Calculated properties

Ba2TiGeO6 (#225) | rigid-ion Morse (force field) | lowest optical phonon at the zone centre (negative if imaginary) 139.6 cm⁻¹